LAK on r2SCAN geometries gives an In atom (bonded to 6 O at 2.15 to 2.24 Å) in amorphous InGaZnO4 (defect-free, quenched sample 1) (remark: such values missed their lab check, which had only other elements; a learned potential made the glass) a ¹¹⁵In C_Q of -130 MHz.